{"formula": "Ca4V2O9", "sg": "P-1", "xc": "r2SCAN+U", "calculated E_g (direct) [eV]": 3.09}